According to LDA on r2SCAN+rVV10 geometries, a freestanding anatase (I41/amd) TiO2 (101) slab with 6 cation layers (p(2×1), clean surfaces, 2 substitutional Sm at Ti sites with 1 O vacancy per 39 Å² cell, dopants in the surface cation layer) (remark: not checked against measurements) has a solution energy (taking up bixbyite Sm2O3 and giving off rutile TiO2) of 0.588 eV per Sm and a change in vacuum-level offset upon doping (face nearer the dopants minus far face) of -1.51 eV.